compound  symmetry  system  theory  remark  result
Li2PtH6  Fm-3m  Mg on Li's site  HSE06 hybrid DFT  -  (+1/0) defect level above the top of the valence band 3.86 eV; (+1/0) defect level below the bottom of the conduction band 0.03 eV
4H-silicon carbide  -  migration of the argon interstitial, charge state 0  HSE06 hybrid DFT  At the highest saddle the closed shell isn't the lowest electronic state  migration energy for two-dimensional diffusion in the (0 0 1) plane 2.13 eV